Compound	System	Method	Remark	Result
gaseous GaMeCl2	name: dichloro(methyl)gallium	B2GP-PLYP-D3(BJ)//ωB97X-D3(BJ)	not checked against measurements	first adiabatic ionization energy 10.27 eV; AEA 1.10 eV; vertical detachment energy (VDE) of the anion 2.30 eV
gaseous Se(NEtMe)	name: (ethylmethylamido)selenium	ωB97M-V//ωB97X-D3(BJ)	not checked against measurements	first adiabatic ionization energy 7.62 eV